Q: What does HSE03 give for AsFe2NbPZr [Pmn2_1, orthorhombic] (remark: doubtful: it includes the strain energy of another functional's geometry)?
A: The mixing enthalpy with respect to Pmn21 ZrNbFe2P2 and Pmn21 ZrNbFe2As2 is 10.78 meV atom⁻¹.